formula & symmetry & functional & remark & theoretical band gap [eV] & experiment \\
\hline
NdOI & P4/nmm & HSE & 4f levels left out & 4.7 & - \\
NaErS$_2$O$_8$ & P2$_1$/m, monoclinic & HSE & 4f levels left out & 7.8 & - \\
c-Hf$_3$N$_4$ & - & HSE & - & 1.9 & band gap 1.8 eV (cubic Th3P4 type, nearly direct; spectroscopy combined with theory, soft X-ray spectroscopy) \\
C$_{12}$H$_{10}$N$_2$O$_3$ & P-1, triclinic & HSE & - & 2.9 & - \\
PdNi$_3$Cs$_2$F$_{12}$ & R-3m, rhombohedral & HSE & - & 1.8 & - \\
Pu$_2$KF$_6$ & I4/mmm, tetragonal & r2SCAN+U & - & 0.0 & - \\
Na$_5$AlP$_2$O$_8$F$_2$ & P-3, trigonal & HSE & - & 6.7 & - \\
Na5LiMn2(CO3)2(PO4)2 & Pm & HSE & - & 5.1 & - \\
SnTmRbCl$_6$ & P312, trigonal & HSE & 4f levels left out & 4.8 & - \\
CrCo$_3$La$_4$O$_{12}$ & P-1, triclinic & HSE & - & 2.3 & - \\
WNa$_6$N$_4$ & P6$_3$mc, hexagonal & HSE & - & 2.7 & - \\
Co$_3$P$_4$O$_{14}$ & P-1, triclinic & HSE & - & 1.9 & - \\